First-principles data

low-density amorphous InGaZnO4 (5.53 g/cm³), O atom (bonded to 2 Ga and 1 Zn at 1.82 to 1.91 Å), quenched, defect-free, sample ID 2 / r2SCAN with semicore states (remark: such values missed their lab check; a learned potential made the glass) / ¹⁷O quadrupole coupling constant (C_Q) 4.94 MHz